Calculated properties

DFT (r2SCAN) predicts that CePd2Ge in Pnma, #62 has an average partial charge on cerium by Bader partitioning of 1.53 e, an average partial charge on palladium by Bader partitioning of -0.68 e and an average partial charge on germanium by Bader partitioning of -0.18 e. DFT (r2SCAN) predicts that LiLaF4 in I41/a, #88 has an energy above the convex hull of 43 meV/atom, a crystal binding energy relative to isolated atoms of 5.52 eV per atom and a crystal density of 4.48 g/cc. DFT (r2SCAN) gives MgCoGa3 in Pnma, #62 a Co 3d PDOS at EF (states/eV/Co atom) of 1.16, a Ga 4s PDOS at EF (states/eV/Ga atom) of 0.056 and a Ga 4p PDOS at EF (states/eV/Ga atom) of 0.39. DFT (r2SCAN) predicts that Sc2ZnSn2 in P4/mbm has a formation energy per atom of -0.5 eV per atom.